crystal & symmetry & case & functional & largest on-site spin moment [μ_B] \\
\hline
Mg2MnPN4 & Fmm2 & - & r²SCAN & 3.601 \\
BaMo2O4 & I41/amd & - & GGA-PBEsol & 1.179 \\
VTi3S4Te4 & P3m1 & on the lattice of VSn3S4Te4 & TPSS & 1.400 \\
MnK$_2$Cl$_4$Br$_2$ & I4/mmm, no. 139 & - & r²SCAN & 3.076 \\